TiW3 in P4/mmm | PBEsol | ρλ perpendicular to the c-axis: 6.697 10⁻¹⁶ Ω m² | ρλ along the c-axis: 7.477 10⁻¹⁶ Ω m²
Sc2SeS in R-3m | r²SCAN | ρλ perpendicular to the c-axis: 14.14 10⁻¹⁶ Ω m² | ρλ along the c-axis: 34.85 10⁻¹⁶ Ω m² | energy difference ΔE with respect to the R3m phase: 1.10 meV atom⁻¹